Calculated properties

r²SCAN with HSE06 band edges predicts that Vac_Te in Zn2MoO4(TeO3) (P21) (in the growth that favours it most) (remark: further charges may be stable) has a formation energy at the VBM for charge state -4 of 16.83 eV.